Simulation summary

a film of BaAgP(0001) [P6<sub>3</sub>/mmc] on AgScSe<sub>2</sub>(0001) [P-3m1] was studied in r²SCAN+rVV10, where its separation work equals 1.82 J m⁻², its shortest interatomic distance across the interface equals 2.40 Å and its dipole potential step across the interface equals -1.68 eV.